Within r²SCAN with HSE06's shift, melt-quenched amorphous TiBiLaTeOx (Ti:Bi:La:Te = 29:21:19:31) (remark: a learned potential made the glass) is found to have a computed Tauc band gap of 3.82 eV and a n(633 nm) of 2.209.
amorphous Sn67In25Si8 oxide was studied in r²SCAN with HSE06's shift (remark: a learned potential made the glass), where its computed Tauc band gap equals 2.34 eV and its n(633 nm) equals 2.038.
melt-quenched amorphous AlSiTiHfOx (Al:Si:Ti:Hf = 49:26:13:12) was studied in r²SCAN with HSE06's shift (remark: a learned potential made the glass), where its computed Tauc band gap equals 4.25 eV and its n(633 nm) equals 1.763.
melt-quenched amorphous Si-B-Ca-O-N (cation ratio Si:B:Ca = 57:30:13, N/(N+O) = 0.54) was studied in r²SCAN with HSE06's shift (remark: a learned potential made the glass), where its computed Tauc band gap equals 4.79 eV and its n(633 nm) equals 1.778.
melt-quenched amorphous silicon strontium oxide (Sr/(Si+Sr) = 0.08) was studied in r²SCAN with HSE06's shift (remark: a learned potential made the glass), where its computed Tauc band gap equals 7.21 eV and its n(633 nm) equals 1.490.
Within r²SCAN with HSE06's shift, melt-quenched amorphous Al-La-O-N (cation ratio Al:La = 60:40, N/(N+O) = 0.41) (remark: a learned potential made the glass) is found to have a computed Tauc band gap of 3.84 eV and a n(633 nm) of 2.101.
Within r²SCAN with HSE06's shift, amorphous Ti45Ta38Ba17 oxide (remark: a learned potential made the glass) is found to have a computed Tauc band gap of 4.28 eV and a n(633 nm) of 2.153.
Within r²SCAN with HSE06's shift, melt-quenched amorphous Si-Al-O-N (cation ratio Si:Al = 59:41, N/(N+O) = 0.59) (remark: a learned potential made the glass) is found to have a computed Tauc band gap of 4.90 eV and a n(633 nm) of 1.878.
melt-quenched amorphous GeTaTiOx (Ge:Ta:Ti = 70:15:15) was studied in r²SCAN with HSE06's shift (remark: a learned potential made the glass), where its computed Tauc band gap equals 4.79 eV and its n(633 nm) equals 1.805.
Within r²SCAN with HSE06's shift, melt-quenched amorphous SiAlLiOx (Si:Al:Li = 64:19:17) (remark: a learned potential made the glass) is found to have a computed Tauc band gap of 6.93 eV and a n(633 nm) of 1.529.
Within r²SCAN with HSE06's shift, amorphous Al66Mg29B5 oxynitride with 8% N (remark: a learned potential made the glass) is found to have a computed Tauc band gap of 4.91 eV and a n(633 nm) of 1.697.
melt-quenched amorphous TiLaNbAlOx (Ti:La:Nb:Al = 57:23:11:9) was studied in r²SCAN with HSE06's shift (remark: a learned potential made the glass), where its computed Tauc band gap equals 4.26 eV and its n(633 nm) equals 2.202.